{"formula": "ScPt6Ga", "sg": "P4/mmm", "xc": "SCAN+rVV10", "density of states within about 0.2 eV of the Fermi level [states/eV per atom]": 0.580}
{"formula": "Pb₃STe₂", "sg": "P3m1", "xc": "GW (G0W0 from PBE)", "calculated band gap [eV]": 1.1}
{"formula": "Ge2SnS2Te", "sg": "P-3m1", "xc": "r2SCANh", "calculated band gap [eV]": 0.3}
{"formula": "Mg2Sn2PAs3", "sg": "Amm2", "xc": "DFT (r2SCAN)", "formation energy [eV/atom]": -0.3}